Calculated properties

| compound | space group | system | functional | remark | result |
|---|---|---|---|---|---|
| monoclinic In₄GaAlNP₅ | No. 8 | - | r²SCAN | - | highest Γ-point phonon frequency of the simulation cell 489.4 1/cm |
| orthorhombic GaTaO₄ | No. 30 | - | r²SCAN | - | highest Γ-point phonon frequency of the simulation cell 869.3 1/cm |
| tetragonal KRbLi₂Te₂ | No. 99 | - | r²SCAN+D4 | - | highest Γ-point phonon frequency of the simulation cell 327.5 1/cm |
| monoclinic MgHg₂Se₃ | No. 8 | - | GGA-PBEsol | doubtful: it relaxed to a cell whose proportions differ from the given one's by over 8% | highest Γ-point phonon frequency of the simulation cell 278.6 1/cm |
| monoclinic Ba₂CaSnSe₂S₂ | No. 10 | - | GGA-PBEsol | - | highest Γ-point phonon frequency of the simulation cell 207.8 1/cm |
| monoclinic CuScBiCrO₆ | No. 8 | - | PET-OMat-S (machine-learned potential) | - | highest Γ-point phonon frequency of the simulation cell 613.8 1/cm |
| Al2GaAsP2 | I-4m2 | - | GFN1-xTB (tight binding) | - | highest Γ-point phonon frequency of the simulation cell 400.1 1/cm |
| SrO2 | Pna21 | - | GGA-PBEsol | - | highest Γ-point phonon frequency of the simulation cell 884.2 1/cm |
| La2YC3O9F3 | Amm2 | - | SevenNet-0 (machine-learned potential) | - | highest Γ-point phonon frequency of the simulation cell 1453 1/cm |
| orthorhombic Mg₂NiO₃ | No. 71 | ε_[100] = -1%, uniaxial | r²SCAN | - | highest Γ-point phonon frequency of the simulation cell 572.2 1/cm; largest single-site spin moment (m_max) 1.635 μ_B; energy relative to the unstrained structure 0.924 meV atom⁻¹; longitudinal stress in uniaxial tension (+) or compression (−) -3.235 GPa |
| beta-brass (ZnCu) | - | - | PET-OMat-S (machine-learned potential) | - | highest Γ-point phonon frequency of the simulation cell 220.2 1/cm |
| zinc-blende CdO | - | - | r²SCAN | - | highest Γ-point phonon frequency of the simulation cell 467.4 1/cm |